Computed values

We ran DD-PBE0 on HSE06 geometries on bismuth replacing zinc (Bi_{Zn}) in zinc oxide (charge +2, spin 1/2, about C3v symmetry, nucleus: Zn with 4 O at 1.93 to 2.08 Å, 2.08 Å from the atom with the most spin, mean of 3 alike) and found that its quadrupole coupling eQVzz/h of ⁶⁷Zn is 24.0 MHz and its net spin on the atom (in its Voronoi cell) is 0.001 electrons.